First-principles data

Formula	Space group	System	Theory	Result
Hf3N2(11-20)	No. 160	9.6 Å thick film	GGA-PBE	surface energy σ 2.2 J/m²
HfTi2N3(110)	No. 139	4.4 Å thick film	GGA-PBE	average distance from each atom to its closest neighbor 2.089 angstrom; extent of the slab's atomic coordinates along the surface normal 2.323 angstrom; min. internuclear distance 2.076 angstrom